Calculated properties

NaBa3SbO6 (space group R-3c); HSE06; calculated band gap 4.69 eV
YF3 (space group P-3c1); r2SCAN+rVV10; elongation of the equilibrium shape 1; flatness of the equilibrium shape 1.05; share of the equilibrium shape on its main form of face 41 %; mean surface energy of the equilibrium shape 0.889 J/m²; formation energy of a 5 nm particle -4.439 eV per atom; sphericity of the equilibrium shape 0.92
UCoNi(101) (space group Imma); RPBE; adsorption energy of C by RPBE 2.454 eV
W2Mo3(001) (space group I4/mmm); r2SCAN; surface energy 3.54 J/m2
Ni2GeSi (space group P21/m); r2SCAN; root-mean-square Fermi velocity 7.08 10⁵ m/s; plasma frequency along a 5.54 eV; plasma frequency along b 5.52 eV; plasma frequency along c 4.74 eV
Pd2Ag2Al(110) (space group I4/mmm); PBEsol; surface energy 1.43 J/m2
Rb2LiGaF6 (space group R-3m); r2SCAN; bulk modulus 47 GPa
KGeAs(21-30) (space group P63mc); r2SCAN; surface energy 0.48 J/m2
Ca2CdZnS4 (space group I-42m); HSE06; calculated band gap 3.14 eV
Ta2ReB2 (space group P4/mbm); r2SCAN; volume 11.9 Å³/atom
BaPbTi2O6 (space group Amm2); G0W0 from r2SCAN (with r2SCAN's spin-orbit coupling added); calculated least direct gap by G0W0 with spin-orbit coupling 3.63 eV; calculated excess of the least direct gap over the band gap by G0W0 with spin-orbit coupling 0.00 eV
As2Te2S(100) (space group C2/m); r2SCAN+rVV10; surface energy 0.22 J/m2
AgBiTe(001) (space group C2/m); r2SCAN+rVV10; surface energy 0.49 J/m2
AgZn2InS4 (space group I-42m); r2SCAN+rVV10; formation energy -0.75 eV/atom
Sc2Pt3Si5(101) (space group Ibam); r2SCAN; adsorption energy of whole H2S in r2SCAN -0.66 eV
SrCd23Be6Se30 (space group P1); HSEsol; calculated band gap with spin-orbit coupling 1.80 eV; density 5.54 g/cm³; energy above competing phases 38 meV/atom